DFT results

[r2SCAN] tetragonal RbKCdF4 (I4mm): F 2p PDOS per atom integrated over occupied states = 5.8, band center ε_2p − E_VBM of occupied F states = -1.73 eV
[r2SCAN] cubic Ba2PaIrO6 (Fm-3m): Ir 5d PDOS per atom integrated over occupied states = 7.0, band center ε_5d − E_VBM of occupied Ir states = -2.57 eV, O 2p PDOS per atom integrated over occupied states = 4.8, band center ε_2p − E_VBM of occupied O states = -4.22 eV
[r2SCAN] Sc2GaSi (P21/m): Si 3p PDOS per atom integrated over occupied states = 3.2, occupied Si 3p band center relative to the Fermi level = -2.81 eV
[r2SCAN] trigonal LaSc(PO4)2 (P-3m1): P 3p PDOS per atom integrated over occupied states = 1.0, band center ε_3p − E_VBM of occupied P states = -4.98 eV, O 2p PDOS per atom integrated over occupied states = 5.0, band center ε_2p − E_VBM of occupied O states = -2.66 eV
[r2SCAN] hexagonal pentatitanium trisilicide (P63/mcm): Ti 3d PDOS per atom integrated over occupied states = 3.0, occupied Ti 3d band center relative to the Fermi level = -1.67 eV, Si 3p PDOS per atom integrated over occupied states = 3.2, occupied Si 3p band center relative to the Fermi level = -3.06 eV
[r2SCAN] trigonal CaHfRuO6 (P-31c): Hf 5d PDOS per atom integrated over occupied states = 1.7, occupied Hf 5d band center relative to the Fermi level = -3.75 eV, Ru 4d PDOS per atom integrated over occupied states = 5.4, occupied Ru 4d band center relative to the Fermi level = -4.87 eV, O 2p PDOS per atom integrated over occupied states = 4.9, occupied O 2p band center relative to the Fermi level = -2.80 eV
[r2SCAN] hexagonal Ti5FeSb3 (P63/mcm): Sb 5p PDOS per atom integrated over occupied states = 3.7, occupied Sb 5p band center relative to the Fermi level = -4.02 eV
[r2SCAN] monoclinic Hf5O2N5 (Cm): Hf 5d PDOS per atom integrated over occupied states = 2.0, occupied Hf 5d band center relative to the Fermi level = -5.29 eV, O 2p PDOS per atom integrated over occupied states = 4.9, occupied O 2p band center relative to the Fermi level = -6.28 eV, N 2p PDOS per atom integrated over occupied states = 4.2, occupied N 2p band center relative to the Fermi level = -4.62 eV
[r²SCAN+rVV10] tetragonal CsMnP (P4/nmm): Cs 5p PDOS per atom integrated over occupied states = 5.9, band center ε_5p − E_VBM of occupied Cs states = -10.13 eV, Mn 3d PDOS per atom integrated over occupied states = 5.5, band center ε_3d − E_VBM of occupied Mn states = -2.84 eV, P 3p PDOS per atom integrated over occupied states = 4.6, band center ε_3p − E_VBM of occupied P states = -2.45 eV
[r²SCAN+rVV10] formic acid (CH2O2) (Pna21): C 2p PDOS per atom integrated over occupied states = 2.0, band center ε_2p − E_VBM of occupied C states = -5.47 eV, H 1s PDOS per atom integrated over occupied states = 0.6, band center ε_1s − E_VBM of occupied H states = -6.17 eV, O 2p PDOS per atom integrated over occupied states = 4.7, band center ε_2p − E_VBM of occupied O states = -3.20 eV
[r²SCAN+U] Ruddlesden-Popper Sr3Fe2O6: Fe 3d PDOS per atom integrated over occupied states = 5.7, band center ε_3d − E_VBM of occupied Fe states = -5.27 eV, O 2p PDOS per atom integrated over occupied states = 5.3, band center ε_2p − E_VBM of occupied O states = -2.20 eV
[r2SCAN] cubic Ba2ZrSnO6 (Fm-3m): Ba 5p PDOS per atom integrated over occupied states = 5.9, band center ε_5p − E_VBM of occupied Ba states = -10.44 eV, Zr 4d PDOS per atom integrated over occupied states = 1.9, band center ε_4d − E_VBM of occupied Zr states = -2.71 eV, Sn 5s PDOS per atom integrated over occupied states = 0.6, band center ε_5s − E_VBM of occupied Sn states = -6.15 eV
[r2SCAN] monoclinic Ag2Mo2O5(SeO3)2 (C2/c): Ag 4d PDOS per atom integrated over occupied states = 9.9, band center ε_4d − E_VBM of occupied Ag states = -1.14 eV, Mo 4d PDOS per atom integrated over occupied states = 3.4, band center ε_4d − E_VBM of occupied Mo states = -4.98 eV, Se 4p PDOS per atom integrated over occupied states = 2.1, band center ε_4p − E_VBM of occupied Se states = -5.49 eV
[r²SCAN+rVV10] monoclinic CeHCl5 (C2/c): Ce 5d PDOS per atom integrated over occupied states = 1.9, Ce 4f PDOS per atom integrated over occupied states = 1.0, band center ε_4f − E_VBM of occupied Ce states = -0.64 eV, H 1s PDOS per atom integrated over occupied states = 0.5, band center ε_1s − E_VBM of occupied H states = -4.95 eV, Cl 3p PDOS per atom integrated over occupied states = 5.3
[r2SCAN] tetragonal BaAgIn2Ga (I4mm): Ba 5p PDOS per atom integrated over occupied states = 6.0, occupied Ba 5p band center relative to the Fermi level = -13.70 eV, Ag 4d PDOS per atom integrated over occupied states = 9.8, occupied Ag 4d band center relative to the Fermi level = -5.10 eV, In 5s PDOS per atom integrated over occupied states = 1.2, occupied In 5s band center relative to the Fermi level = -5.33 eV
[r2SCAN] La2MgCo9 (R3m): La 5d PDOS per atom integrated over occupied states = 2.8, occupied La 5d band center relative to the Fermi level = -2.77 eV, La 4f PDOS per atom integrated over occupied states = 0.2, occupied La 4f band center relative to the Fermi level = -1.84 eV, Co 3d PDOS per atom integrated over occupied states = 7.8, occupied Co 3d band center relative to the Fermi level = -2.50 eV
[r2SCAN] LaAl12O19 (P63mc): La 5d PDOS per atom integrated over occupied states = 1.1, occupied La 5d band center relative to the Fermi level = -7.29 eV, La 4f PDOS per atom integrated over occupied states = 0.4, occupied La 4f band center relative to the Fermi level = -1.91 eV, Al 3p PDOS per atom integrated over occupied states = 0.6, occupied Al 3p band center relative to the Fermi level = -9.97 eV
[r2SCAN] hexagonal Zr3NiRhPtAl3 (P-6): Zr 4d PDOS per atom integrated over occupied states = 3.0, occupied Zr 4d band center relative to the Fermi level = -2.55 eV, Ni 3d PDOS per atom integrated over occupied states = 8.9, occupied Ni 3d band center relative to the Fermi level = -2.27 eV, Rh 4d PDOS per atom integrated over occupied states = 8.3, occupied Rh 4d band center relative to the Fermi level = -3.18 eV
[r²SCAN+rVV10] monoclinic Hf2Sb3Te (Cm): Hf 5d PDOS per atom integrated over occupied states = 3.2, occupied Hf 5d band center relative to the Fermi level = -2.32 eV, Sb 5s PDOS per atom integrated over occupied states = 1.6, occupied Sb 5s band center relative to the Fermi level = -9.14 eV, Sb 5p PDOS per atom integrated over occupied states = 3.4, occupied Sb 5p band center relative to the Fermi level = -2.75 eV
[r2SCAN] tetragonal RbAg5Se3 (P4/nbm): Rb 4p PDOS per atom integrated over occupied states = 6.0, occupied Rb 4p band center relative to the Fermi level = -11.08 eV, Ag 4d PDOS per atom integrated over occupied states = 9.8, occupied Ag 4d band center relative to the Fermi level = -3.94 eV, Se 4p PDOS per atom integrated over occupied states = 4.9, occupied Se 4p band center relative to the Fermi level = -2.56 eV
[r²SCAN+rVV10] triclinic C16H24MgN2O8 (P-1): N 2p PDOS per atom integrated over occupied states = 3.6, band center ε_2p − E_VBM of occupied N states = -3.41 eV, H 1s PDOS per atom integrated over occupied states = 0.7, band center ε_1s − E_VBM of occupied H states = -5.49 eV, C 2p PDOS per atom integrated over occupied states = 2.7, band center ε_2p − E_VBM of occupied C states = -4.45 eV
[r²SCAN+rVV10] monoclinic Li2Pd(OH)6·2H2O (P21/c): Pd 4d PDOS per atom integrated over occupied states = 7.9, band center ε_4d − E_VBM of occupied Pd states = -3.18 eV, O 2p PDOS per atom integrated over occupied states = 5.0, band center ε_2p − E_VBM of occupied O states = -3.14 eV, H 1s PDOS per atom integrated over occupied states = 0.3, band center ε_1s − E_VBM of occupied H states = -6.23 eV
[r2SCAN] cubic Fr3(NH3)4F3 (I-43d): N 2p PDOS per atom integrated over occupied states = 4.4, band center ε_2p − E_VBM of occupied N states = -3.18 eV, H 1s PDOS per atom integrated over occupied states = 0.5, band center ε_1s − E_VBM of occupied H states = -5.33 eV, F 2p PDOS per atom integrated over occupied states = 5.8, band center ε_2p − E_VBM of occupied F states = -1.17 eV
[r2SCAN] tetragonal Ba2Pt4ZnSb3 (P-4m2): Sb 5s PDOS per atom integrated over occupied states = 1.7, occupied Sb 5s band center relative to the Fermi level = -9.97 eV, Sb 5p PDOS per atom integrated over occupied states = 3.7, occupied Sb 5p band center relative to the Fermi level = -3.73 eV
[r2SCAN] orthorhombic TbCd3 (Cmcm): Tb 5d PDOS per atom integrated over occupied states = 2.9, occupied Tb 5d band center relative to the Fermi level = -1.63 eV, Cd 4d PDOS per atom integrated over occupied states = 10, occupied Cd 4d band center relative to the Fermi level = -9.09 eV
[r²SCAN+rVV10] LaCoSn2Bi (P4/mmm): Sn 5s PDOS per atom integrated over occupied states = 1.5, occupied Sn 5s band center relative to the Fermi level = -7.73 eV, Sn 5p PDOS per atom integrated over occupied states = 2.4, occupied Sn 5p band center relative to the Fermi level = -3.30 eV, Bi 6s PDOS per atom integrated over occupied states = 1.7, occupied Bi 6s band center relative to the Fermi level = -10.87 eV
[r2SCAN] tetragonal Ba2AgAu3As4 (P-4m2): Ba 5p PDOS per atom integrated over occupied states = 6.0, occupied Ba 5p band center relative to the Fermi level = -13.64 eV, Ag 4d PDOS per atom integrated over occupied states = 9.8, occupied Ag 4d band center relative to the Fermi level = -4.70 eV, Au 5d PDOS per atom integrated over occupied states = 9.6, occupied Au 5d band center relative to the Fermi level = -4.83 eV
[r2SCAN] LaThTaN4 (I4mm): Th 5f PDOS per atom integrated over occupied states = 0.6, band center ε_5f − E_VBM of occupied Th states = -1.97 eV, Ta 5d PDOS per atom integrated over occupied states = 2.6, band center ε_5d − E_VBM of occupied Ta states = -4.01 eV, N 2p PDOS per atom integrated over occupied states = 4.0, band center ε_2p − E_VBM of occupied N states = -2.56 eV
[r²SCAN+rVV10] ZnMnTeSe (R3m): Zn 3d PDOS per atom integrated over occupied states = 10, band center ε_3d − E_VBM of occupied Zn states = -6.77 eV, Mn 3d PDOS per atom integrated over occupied states = 5.3, band center ε_3d − E_VBM of occupied Mn states = -3.02 eV, Te 5s PDOS per atom integrated over occupied states = 1.9, band center ε_5s − E_VBM of occupied Te states = -11.03 eV
[r2SCAN] hexagonal Pt2InBi (P-6m2): Bi 6s PDOS per atom integrated over occupied states = 1.8, occupied Bi 6s band center relative to the Fermi level = -11.04 eV, Bi 6p PDOS per atom integrated over occupied states = 3.0, occupied Bi 6p band center relative to the Fermi level = -3.81 eV
[r2SCAN] La2PtGa5 (Cmcm): Ga 4s PDOS per atom integrated over occupied states = 1.0, occupied Ga 4s band center relative to the Fermi level = -6.60 eV, Ga 4p PDOS per atom integrated over occupied states = 2.1, occupied Ga 4p band center relative to the Fermi level = -3.10 eV
[r²SCAN+rVV10] orthorhombic Ca2GeSe3 (Immm): Ge 4s PDOS per atom integrated over occupied states = 1.9, band center ε_4s − E_VBM of occupied Ge states = -6.46 eV, Ge 4p PDOS per atom integrated over occupied states = 1.8, Se 4p PDOS per atom integrated over occupied states = 5.1, band center ε_4p − E_VBM of occupied Se states = -2.09 eV